First-principles data

Crystal	Space group	System	Theory	Remark	Result
methylated a-SiO2 (SiOCH model) with 2.8 Si-CH3 and 1.4 OH per nm²	-	bis(ethylcyclopentadienyl)ruthenium adsorbed on a full inhibitor layer of HCOOH (bound by HCOOH + OH* → CHO2* + H2O; 1.4 per nm²), simulation cell cross-section 1.45 nm²	r²SCAN+rVV10	one patch of a glass that a learned potential made; the slab may have a lower form	nearest-neighbor distance from the molecule's H to surface Si 2.89 Å; z-position of the precursor Ru relative to the top heavy atom of the undisturbed layer 1.4 Å; adsorbate net charge from Bader analysis 0.02 e
neutral Au atom interacting with a neutral Pb atom in vacuum	-	lowest electronic state found, head-on collision, vs. center-of-mass energy	scalar-relativistic CCSD(T)	not checked against measurements; lacks spin-orbit coupling, which matters here	apsis of the collision at 1 eV 2.049 Å; apsis of the collision at 3 eV 1.966 Å; apsis of the collision at 10 eV 1.801 Å; apsis of the collision at 30 eV 1.592 Å; apsis of the collision at 100 eV 1.324 Å
4H-SiC	P6_3mc	substitutional copper on the silicon site (Cu(Si)), at a hexagonal (h) Si lattice site, total spin moment 1 μB in the -2 charge state and 0 μB in the -3 charge state	HSE06 hybrid DFT	such values missed their lab check	luminescence band width at 0 K for capture of a hole by the defect with charge -3 0.36 eV
amorphous In-Ga-Zn oxide (In:Ga:Zn = 1:1:2)	-	Zn atom (bonded to 4 O at 1.91 to 2.08 Å), defect-free, quenched sample 4	LAK on r²SCAN geometries	such values missed their lab check; a learned potential made the glass; the sign means little, as η is near 1	⁶⁷Zn quadrupolar coupling constant C_Q -24.8 MHz
bond scission of adsorbed HCO that gives CO* and H* on iridium (111)	-	-	harmonic transition-state theory on RPBE//rev-vdW-DF2	-	base-10 logarithm of the forward reaction rate constant in s⁻¹ at 200 °C 10.3; base-10 logarithm of the forward reaction rate constant in s⁻¹ at 300 °C 10.9; base-10 logarithm of the forward reaction rate constant in s⁻¹ at 400 °C 11.3; log10 kb (s⁻¹ per site, unit coverages) at 300 °C -1.8
HF on F-capped TiN(111), one full F layer on the next layer's N sites	-	undissociated, 1.08 molecules/nm²	r²SCAN+rVV10	an idealized termination	shortest H···acceptor distance in an F-H···F hydrogen bond from the adsorbate 1.84 Å; largest F-H bond length change upon adsorption 0.006 Å
dissociation of adsorbed SiBr2Cl2 into SiBrCl2* and Br* on Si-terminated TaSi2(10-12)	-	-	r²SCAN+rVV10//rev-vdW-DF2	the same calculation in rev-vdW-DF2 missed its lab check	energy barrier for the surface reaction from the adsorbed initial state 0.45 eV; transition-state energy relative to the gas-phase reactant -0.03 eV
5-layer stack of MoS2 in AbA BcB AbA BcB CbC stacking	-	atomic planes listed from the bottom, A/B/C for anions and a/b/c for cations	DFT-LDA	not checked against measurements	lattice constant set equal to that of the freestanding monolayer 3.120 Å; electrostatic potential jump from the vacuum below to the vacuum above -83.8 mV; out-of-plane 2D polarization (positive upward) -0.742 pC/m
zinc-blende InP	F-43m	Mo on In's site, charge +1, 2 unpaired electrons, no free-carrier scattering, 1e20 defects/cm³	HSE06 (partly with r²SCAN force constants) + T-matrix and Boltzmann transport	the same calculation in r2SCAN missed its lab check on dopants that give free carriers; the defect's scattering is probably a little low; leaves out scattering by the defect's spin or reorientation	lattice thermal conductivity κL at 300 K including only the force-constant perturbation of the defect 42.5 W m-1 K-1
dissociation of adsorbed CH3O into HCHO* and H* on Al-terminated θ-CuAl2(001)	-	-	r²SCAN+rVV10//rev-vdW-DF2	not checked against measurements	ΔE of reaction with adsorbates at infinite separation 0.27 eV
polar orthorhombic (Pca21) ZrO2 with N on 3.12% of the anion sites and H on 3.12% of the anion sites	-	no external stress, supercell composition Zr32O60N2H2	r²SCAN+rVV10	-	average Born effective charge of Zr 5.34 e; average Born effective charge of O -2.70 e; average Born effective charge of N -3.35 e; average Born effective charge of H -1.01 e
InGaZnO4 quenched into the amorphous state at 270 K ps⁻¹	-	O atom (bonded to 1 In and 3 Zn; 3.48 Å from the defect) at interstitial H (charge -1; as a hydroxyl; nearest metals Zn at 2.4 Å, Ga at 2.4 Å, Ga at 2.5 Å, In at 2.7 Å and Zn at 2.7 Å)	r2SCAN meta-GGA	not checked against measurements; a learned potential made the glass; the structure isn't a minimum in HSE06; it may ionize in a larger cell; metals trap two of the electrons, and in HSE06 such forms are almost never as stable as charge +1; without the cell's charged background, about 0.2 eV higher per unit of positive charge; with the core hole its sign may differ	initial-state O 1s core-level binding energy shift relative to the O average in the defect-free film 0.15 eV; initial-state ΔBE(O 1s) vs. the same atom without the defect -0.17 eV
gas-phase reaction SiI(CH3)3 → Si(CH2)(CH3)2 + HI	-	-	r²SCAN+rVV10//ωB97M-V	the same calculation in ωB97M-V missed its lab check on main-group barriers; the saddle lies below the separated products	activation enthalpy ΔH‡ at 298 K, one step 272.9 kJ/mol
amorphous Ga-Zn-O with Ga:Zn = 1:1	-	Zn atom (bonded to 4 O at 1.92 to 2.12 Å), pristine structure from quench run 2	r²SCAN with semicore states	such values missed their lab check; a learned potential made the glass; the sign means little, as η is near 1	⁶⁷Zn quadrupolar coupling constant C_Q -24.2 MHz
gas-phase dissociation HfEtCl2⁻ → HfEtCl + Cl⁻	-	-	ωB97M-V//ωB97X-D3(BJ)	not checked against measurements; the spin-orbit correction may lower a closed shell slightly too much	D(0 K) 2.60 eV
quartz-type GeO2	-	substitutional hydrogen on the oxygen site (H(O))	DD-RSH-CAM	a further charge may be stable; this method missed its lab check	highest stable charge q 1 e; lower end of the stable charge-state range -1 e